Compound & Symmetry & Method & Absorption of a small sphere in water (400 to 700 nm) [μm²/μm³] & Absorption of a small sphere in water (700 to 1350 nm) [μm²/μm³] \\
\hline
La$_{2}$Zn & C2/m & r2SCAN meta-GGA & 17 & 3.6 \\